formula & symmetry & case & functional & result \\
\hline
clean InAs(110) & - & reaction Bi (adatom) + As (top layer) → Bi (top layer) + As (adatom) (incorporation of an adatom), 1.57 nm² cell & r2SCAN+rVV10 & Bader charge of the Bi adatom 0.06 e; q$_{Bader}$(Bi, top layer) -0.26 e \\
zincblende InSb & F$\bar{4}$3m, no. 216 & Bi atom occupying an In lattice site ($\mathrm{Bi_{In}}$) & r2SCAN+rVV10 & Bader charge of the Bi atom in charge state +1 0.31 e \\
Al₄Sb₃As & No. 215 & Bi-on-Al substitution, an ordered alloy & r2SCAN+rVV10 & Bader charge of the Bi atom in charge state +2 0.30 e; Bader charge of the Bi atom in charge state +1 0.36 e; Bader charge of the Bi atom in charge state 0 0.43 e \\